{"compound": "ZnGa₂SiAs₄", "space_group": "I4̄2m", "method": "DD-RSH-CAM with spin-orbit coupling", "computed band gap [eV]": 1.70}
{"compound": "molybdenum rhenium iridium boride (Mo₂ReIr₂B₃)", "space_group": "R3m", "method": "r2SCAN", "formation enthalpy [eV per atom]": -0.11}
{"compound": "cesium hafnium nitride (CsHf₄N₅)", "space_group": "R3̄m", "method": "r2SCAN", "magnetization M [μB/atom]": 0.00}
{"compound": "MgTi4S8", "space_group": "F-43m", "method": "r2SCAN", "computed band gap [eV]": 0.00}
{"compound": "Ga₂PBr₃", "space_group": "I4̄2d", "method": "r2SCAN", "modulus of elasticity in shear [GPa]": 13, "elastic modulus [GPa]": 33}
{"compound": "ScPS", "space_group": "Pnma", "method": "r2SCAN", "formation enthalpy [eV per atom]": -1.57}
{"compound": "scandium hafnium nitride (Sc₃Hf₄N₈)", "space_group": "R3̄m", "method": "r2SCAN", "B0 [GPa]": 216}
{"compound": "GdMg11AlSi11O36", "space_group": "Pm", "method": "r2SCAN", "formation enthalpy [eV per atom]": -2.85}
{"compound": "LaScCCl₂", "space_group": "P2₁/m", "system": "V_Sc⁰ defect, Sc-rich", "method": "r2SCAN", "ΔEf [eV]": 6.02}
{"compound": "hafnium tin oxide (HfSnO₄)", "space_group": "Cmmm", "method": "HSE06", "formation enthalpy [eV per atom]": -2.64}
{"compound": "K2Sn2O3", "space_group": "P42/nnm", "method": "HSE06", "computed minimum vertical gap between the valence and conduction bands [eV]": 1.91, "computed Eg^SOC [eV]": 1.89}
{"compound": "Ca4Sc7HfZr4AsS23", "space_group": "P1", "method": "DD-r2SCANH with spin-orbit coupling", "difference between the lowest direct and fundamental band gaps (E_dir − Eg) in DD-r2SCANH [eV]": 0.03}
{"compound": "tantalum niobium sulfide (TaNb₄S₄)", "space_group": "R3m", "system": "(011̄5) facet", "method": "r2SCAN", "γ_surf [J m-2]": 1.24}
{"compound": "vanadium nickel boride (VNiB₃)", "space_group": "Cmcm", "system": "face: (0 1 0)", "method": "PBEsol", "relative area of the {010} form in the equilibrium morphology [%]": 21}
{"compound": "potassium sodium gallium telluride (KNaGa₂Te₄)", "space_group": "C2/c", "system": "against: water", "method": "G₀W₀@r2SCAN", "bandgap calculated with G0W0 [eV]": 2.40}
{"compound": "intermetallic Ru₂PtGa₄", "space_group": "Amm2", "system": "(001) facet", "method": "r2SCAN", "γ_surf [J m-2]": 1.15}